Calculated properties

## ScZn3InO6 [R3m], at 4 GPa
evGW0@r2SCAN results
computed bandgap: 3.40 eV

## W2VSi2Ge [Cmmm], on the lattice of Ti2VSi2Ge
hybrid DFT (HSE06) results
computed bandgap: 0.00 eV

## PtSSe [P-3m1]
rVV10 results
computed bandgap: 0.00 eV

## AgSi [P2_1/m]
hybrid DFT (HSE06) results
computed bandgap: 0.00 eV